formula & case & theory & remark & Co 2p3/2 binding energy shift relative to the substrate peak [eV] \\
\hline
clean (0001) surface of cobalt & surface Co atom (bonded to 9 Co, and to Hf of the adsorbate; 0.1 Å below the adsorbate-free surface's top heavy atom) beside the adsorbed product of the step HfCl4 → HfCl3* + Cl*, coverage 1.19 × 10¹⁴ cm⁻² & RPBE ΔSCF on r2SCAN+rVV10 geometries & its lab check passed, but had no case like this; the product may have lower forms; about the mean of a spin-split line & 0.08 \\